{"compound": "H3O⁺-mediated hydrolysis of the Si–O bond of Si(OCH3)2(CH2CH2CH3)-OCH3 in water", "system": "3 additional explicit water molecules, 1 M etchant, associative mechanism", "method": "LC-ωPBE-D3(BJ)/SMD//B3LYP-D4", "remark": "this method missed its lab check; probably too high, as the hydronium must stay beside the bond", "Gibbs energy of the reactant complex relative to the separated reactants (25 °C) [kJ/mol]": 23.1, "Gibbs energy of the first transition state relative to the separated reactants (Si-O forms, 25 °C) [kJ/mol]": 88.8, "Gibbs energy of the intermediate relative to the separated reactants (adduct, 25 °C) [kJ/mol]": 75.3, "Gibbs energy of the second transition state relative to the separated reactants (Si-O breaks and H transfer, 25 °C) [kJ/mol]": 78.7, "Gibbs energy of the product complex relative to the separated reactants (25 °C) [kJ/mol]": 26.0}
{"compound": "a-HfO2 with a surface OH coverage of 6.7 per nm²", "system": "reaction Hf(NMe2)4 → HfC8H24N4(H)* (in which the surface's O-H bond parts, with what it took from the surface in brackets; Hf(NMe2)4 = tetrakis(dimethylamido)hafnium) at a full inhibitor layer of pivalic acid (bound by tBuCOOH + OH* → C5H9O2* + H2O; 3.3 per nm²), 10 Pa gas pressure, 1.19 nm² cell", "method": "transition-state theory on HSE06-D3(BJ)//r2SCAN+rVV10", "remark": "not checked against measurements; a product has no bond to the surface, and might desorb; an unconfirmed saddle; one patch of a glass that a learned potential made; the product can fall back, so it assumes a further step that takes 1 s; with estimated vibrations", "log10 of the net rate per site in s⁻¹, ignoring competing reactions (150 °C)": -30.2, "log10 of the net rate per site in s⁻¹, ignoring competing reactions (250 °C)": -28.4, "log10 of the net rate per site in s⁻¹, ignoring competing reactions (350 °C)": -27.2}
{"compound": "Ge-O bond breaking by H2O in the water-solvated Ge(OGeH3)(OH)2-OGeH3 cluster model of GeO2", "system": "in neat water with 3 additional explicit waters, associative route", "method": "ωB97M-V/SMD//B3LYP-D4", "remark": "this method missed its lab check", "electronic energy of the reactant complex relative to the separated reactants [kJ/mol]": -46.4, "electronic energy of the first transition state relative to the separated reactants (Ge-O forms) [kJ/mol]": -25.7, "electronic energy of the first intermediate relative to the separated reactants (adduct) [kJ/mol]": -28.5, "electronic energy of the second transition state relative to the separated reactants (2 H transfers) [kJ/mol]": 5.4, "electronic energy of the second intermediate relative to the separated reactants (adduct) [kJ/mol]": -0.3, "electronic energy of the third transition state relative to the separated reactants (H transfer) [kJ/mol]": 7.4}
{"compound": "amorphous indium gallium oxide with an atomic In:Ga ratio of 2:1", "system": "O atom (bonded to 3 In and 1 Ga at 1.95 to 2.18 Å), defect-free quenched configuration #2", "method": "r2SCAN meta-GGA", "remark": "such values missed their lab check; a learned potential made the glass", "quadrupole coupling C_Q of ¹⁷O [MHz]": -1.76, "field-gradient asymmetry η": 0.66}
{"compound": "alpha-alumina", "space_group": "R-3c, #167", "system": "phosphorus substitutional on aluminum, lowest formation energy configuration for each q", "method": "HSE06 hybrid DFT", "remark": "not checked against measurements", "change in formation energy at a hydrostatic volume change of -1.5% (charge +2, Fermi level at the valence band top) [meV]": -48, "change in formation energy at a hydrostatic volume change of +1.5% (charge +2, Fermi level at the valence band top) [meV]": 43, "change in formation energy at -2% biaxial strain in the (001) plane (charge +2, Fermi level at the valence band top) [meV]": -18, "change in formation energy at +2% biaxial strain in the (001) plane (charge +2, Fermi level at the valence band top) [meV]": 429, "change in formation energy at -1% strain under uniaxial stress along [100] (charge +2, Fermi level at the valence band top) [meV]": -2, "change in formation energy at +1% strain under uniaxial stress along [100] (charge +2, Fermi level at the valence band top) [meV]": 76}
{"compound": "amorphous gallium zinc oxide with an atomic Ga:Zn ratio of 1:5", "system": "O atom (neighbours Zn at 1.93 Å (which has 4 O), Zn at 1.94 Å (4 O), Zn at 1.96 Å (4 O), Zn at 2.06 Å (5 O); 3.55 Å from the defect) at an O vacancy (charge 0; the missing O was bonded to 4 Zn; nearest metals Zn at 1.5 Å, Zn at 1.6 Å, Zn at 2.3 Å, Zn at 2.4 Å and Zn at 3.6 Å)", "method": "HSE06 ΔSCF on r2SCAN geometries", "remark": "not checked against measurements; a learned potential made the glass", "core-level O 1s binding-energy shift (relative to its element's mean in the defect-free film) [eV]": -0.51}
{"compound": "cation-codoped polar orthorhombic ZrO2 containing Lu (3.12% of cation sites) and Ta (3.12% of cation sites)", "system": "σ = 0, Zr30LuTaO64 SQS (one configuration), homogeneous P reversal through Pbcm, O anions traversing the metal planes", "method": "HSE06 on r2SCAN+rVV10 geometries", "computed band gap (at the transition state) [eV]": 5.30}
{"compound": "the aqueous reaction H3PO4 + Sn(OH)3(OIn(OH)2(H2O)) → P(O)(OH)2(OIn(OH)2(H2O)) + Sn(OH)4", "system": "undissociated molecules at 1 mol/L in pure water, no explicit solvent", "method": "ωB97M-V/C-PCM//B3LYP-D4", "remark": "checked against only a few measurements", "Gibbs energy of reaction at 25 °C [kJ/mol]": -33.8}
{"compound": "uncovered (110) face of molybdenum", "system": "Hf atom (bonded to 4 Cl, and to 4 Mo of the surface) of intact adsorbed HfCl4, adsorbed at a surface density of 0.89 × 10¹⁴ per cm²", "method": "PBEsol ΔSCF on r2SCAN+rVV10 geometries", "remark": "not checked against measurements; less sure for a transition metal in a compound", "core-level Hf 4f7/2 binding-energy shift (relative to Hf bonded to 4 Cl in gaseous HfCl4, after adding the adsorbate-free surface's work function) [eV]": -4.07}
{"compound": "gas-phase reaction Ru(acac)3 → Ru(acac)2 + acac", "system": "acac: acetylacetonate", "method": "rev-vdW-DF2//PBE0-D3(BJ)", "remark": "not checked against measurements", "reaction enthalpy at 298 K [kJ/mol]": 336.6}
{"compound": "3-atom W cluster on bare Ti-terminated TiN(111)", "system": "most stable structure located, not reacted with the substrate", "method": "RPBE", "remark": "the same calculation in r2SCAN+rVV10 missed its lab check; the slab's magnetism may be an artefact", "energy per atom relative to the bulk metal [eV]": 1.54, "binding energy per atom against free atoms (positive if bound) [eV]": 6.12}
{"compound": "CH3CHCHCH2/Rh(211)", "method": "rev-vdW-DF2", "shortest bond from adsorbate C to surface Rh [Å]": 2.09, "longest C-C bond length within the adsorbate [Å]": 1.50}
{"compound": "IGZO", "space_group": "P2/m, #10", "system": "lithium substitutional on zinc, Ga and Zn ordered in rows, charge 0, spin 1/2, about C1 symmetry, nucleus: Zn with 4 O at 1.97 to 2.03 Å, 2.03 Å from the atom with the most spin", "method": "r2SCAN on HSE06 geometries", "remark": "the isotropic part lacks core polarization", "isotropic ⁶⁷Zn hyperfine coupling a [MHz]": -15.0, "axial ⁶⁷Zn hyperfine coupling b (A∥ = a + 2b) [MHz]": -1.29}
{"compound": "hydrogenated amorphous carbon with 36 atomic percent hydrogen (simulated as C96H54)", "system": "reaction C=C + H2O → C(OH)-CH of one molecule with one C=C bond, at one 1.33 Å bond picked as typical, with the attacked C bonded to 3 C, and the double bond's other C to 3 C at angles of 108° and 125° to the bond, in the product", "method": "r2SCAN+rVV10", "remark": "the glass is a bond-switching model", "Bader charge of the attacked C [e]": 0.49, "Bader charge of the double bond's other C [e]": 0.00, "Bader charge of the molecule's O [e]": -1.12, "Bader charge of the transferred H [e]": 0.04}
{"compound": "uncovered (0001) face of ruthenium", "system": "band of the antisymmetric Ru-O stretch of O bonded to three Ru (2 modes per cell) at the reacting site after the step MoO2Cl2 → MoOCl2* + O*, slab model with a cell area of 1.0 nm²", "method": "GGA-PBEsol", "remark": "such values missed their lab check in r2SCAN+rVV10; the product may have lower forms", "harmonic wavenumber (intensity-weighted mean) [cm-1]": 436}
{"compound": "ordinary oxygen site in the vicinity of the interface of amorphous HfO2 on amorphous In3GaZn2O8", "system": "1.7 Å into the amorphous In3GaZn2O8 from interface 1, total charge +1, reaction: O-H → H on another O, sought towards the channel's middle", "method": "HSE06 + transition-state theory with a kT/h prefactor", "remark": "one path at one site in one model; the products have a lower arrangement; not checked against measurements", "log10 of the zero-point-corrected reverse rate per second (at 125 °C)": 8.8, "log10 of the zero-point-corrected reverse rate per second (at 400 °C)": 10.7}